Computed values

Q: What does r²SCAN give for BaMgPb in P4/nmm?
A: The total magnetic moment per atom is 0.0 Bohr magnetons per atom.

Task: estimate the r²SCAN result for K2Pb2Se3 in R3, rhombohedral.
Answer: total magnetic moment per atom 0.0 Bohr magnetons per atom

Task: estimate the r2SCAN+rVV10 result for RbAg5Se3 in P4/nbm.
Answer: total magnetic moment per atom 0.0 Bohr magnetons per atom

Q: What does HSE06 give for K2LuScS4 in R-3m, rhombohedral?
A: The total magnetic moment per atom is 0.0 Bohr magnetons per atom.

Q: What does r²SCAN give for Mo3SiP2 in P-6m2, hexagonal?
A: The total magnetic moment per atom is 0.0 Bohr magnetons per atom.

Task: estimate the r2SCAN+D4 result for Hg3PtSe2F6 in P-3m1.
Answer: total magnetic moment per atom 0.0 Bohr magnetons per atom

Task: estimate the r²SCAN result for Lu4PdGa12 in Im-3m.
Answer: total magnetic moment per atom 0.0 Bohr magnetons per atom

Task: estimate the r²SCAN result for NaCa in Pm-3m, cubic.
Answer: total magnetic moment per atom 0.0 Bohr magnetons per atom